With PBEsol on HSE06 geometries, we obtain for B on Ga's site next to a vacancy of Ga in wurtzite GaN (P63mc) (charge -1, spin 1, about C1 symmetry, nucleus: N with 3 Ga at 1.92 to 1.93 Å, 3.63 Å from the atom with the most spin) an isotropic ¹⁴N hyperfine coupling a of 11.8 MHz, an axial ¹⁴N hyperfine coupling b (A∥ = a + 2b) of 14.1 MHz, a quadrupole coupling eQVzz/h of ¹⁴N of 2.19 MHz and a net spin on the atom (in its Voronoi cell) of 0.623 electrons.